DFT results

4H-SiC in P63mc, Mg on Si's site next to Si on C's site, on the quasi-cubic site of C and the quasi-cubic site of Si, net spin 1 μB at charge +1 and 0 μB at charge 0, in a metastable form at charge +1 by DD-r²SCAN (remark: one charge is never the lowest (negative U); such values missed their lab check) -> emission linewidth at 0 K for electron capture by the +1 charge state 0.32 eV